DFT results

[HSEsol] trigonal ZrTe2 in P-3m1: computed electronic band gap = 0.00 eV
[DFT (PBEsol)] LaScB2S6 in R-3: volume per atom = 21.4 A^3/atom
[DFT (PBEsol)] CaCu5-type Co5La, -1% uniaxial strain along [1-100]: magnetic moment per atom = 1.12 Bohr magnetons per atom [measured: unstrained Co5La (CaCu5 type, P6/mmm): saturation moment per atom 1.18 μB]
[DFT (PBEsol)] trigonal Ti3GeO8 in P3m1: electron effective mass = 1.33 m₀